NHN(ad) → N2(ad) + H(ad) on β-Mo2N(001) (Mo/N-terminated) by rev-vdW-DF2 → N-H bond length in the transition state (breaking bond) 1.50 Å, magnitude of the TS imaginary frequency with the slab atoms held fixed 1148 cm⁻¹, q_Bader(ads) at the TS -1.25 e, change in forward activation energy on including zero-point energy -0.17 eV
the reaction Ta((CH3)3CNH)(NH3)* → Ta((CH3)3CN)(NH3)* + H* on N-terminated ε-TaN(10-11) by rev-vdW-DF2 (remark: the barrier may be too low, as DFT didn't follow the whole path) → N-H bond length in the transition state (breaking bond) 1.35 Å, magnitude of the TS imaginary frequency with the slab atoms held fixed 1109 cm⁻¹, q_Bader(ads) at the TS 0.85 e, change in forward activation energy on including zero-point energy -0.12 eV
the reaction NH2N* → NHN* + H* on Mo(111) by rev-vdW-DF2 → N-H bond length in the transition state (breaking bond) 1.35 Å, magnitude of the TS imaginary frequency with the slab atoms held fixed 1248 cm⁻¹, q_Bader(ads) at the TS -1.06 e, change in forward activation energy on including zero-point energy -0.21 eV
the reaction Ti(N(CH3)2)2(NH)Cl* → Ti(N(CH3)2)2NCl* + H* on N/Ti-terminated TiN(100) by rev-vdW-DF2 → N-H bond length in the transition state (breaking bond) 1.39 Å, magnitude of the TS imaginary frequency with the slab atoms held fixed 1469 cm⁻¹, q_Bader(ads) at the TS -0.90 e, change in forward activation energy on including zero-point energy -0.11 eV